Crystal, Symmetry, System, Theory, Result
NbTe₄W, -, 2D sheet, DFT-LDA, DOS near EF (about ±0.2 eV) 0.717 states/eV per atom
orthorhombic Al₂Fe₃, "Fdd2, No. 43", -, PET-OMat-S (machine-learned potential), cell volume per atom 12.5 Å3/atom
Li2SnGeS4, Cm, -1.5% biaxial strain in the (100) plane, HSE06 hybrid DFT, longest center-to-vertex distance in the Li coordination polyhedron 2.472 Å; lattice strain Δd/d0 of the (100) planes 1.345 %
monoclinic MoO₆Sr₃, "C2/m, No. 12", under an applied pressure of 20 GPa, DFT (PBEsol), median photon energy of the optical transitions 8.083 eV